Calculated properties

Q: What does HSE give for Cs6AgAu3I2 (C2, No. 5)?
A: The D_calc is 4.320 g/cm3, the average nearest-neighbour interatomic distance is 3.772 Å, the length of lattice vector a is 9.382 Å, the unit-cell parameter b is 16.24 Å, the c-axis lattice parameter is 9.370 Å and the cell angle beta (conventional cell) is 109.6 degrees.

Q: What does GGA-PBEsol give for MgCd2Zn3S6 (P31m, No. 157)?
A: The D_calc is 4.096 g/cm3, the average nearest-neighbour interatomic distance is 2.366 Å, the length of lattice vector a is 6.784 Å, the c-axis lattice parameter is 6.486 Å, the average nearest-neighbor distance around Mg (CN = 4) is 2.409 Å and the average nearest-neighbor distance around Cd (CN = 4) is 2.495 Å.